Simulation summary

* amorphous InGaZnO4 of low density (5.24 g/cm³), In atom (bonded to 6 O; 3.85 Å from the defect) at an O vacancy holding two H (charge +2; as one H on metal and a hydroxyl; the missing O was bonded to 2 Ga and 1 Zn; nearest metals Ga at 1.8 Å, Zn at 2.0 Å, Ga at 2.7 Å, Zn at 3.1 Å and Zn at 3.6 Å): r2SCAN (remark: such values missed their lab check, which had only other elements; a learned potential made the glass) ¹¹⁵In NMR quadrupolar coupling parameter C_Q 218 MHz, electric-field-gradient (EFG) asymmetry η 0.61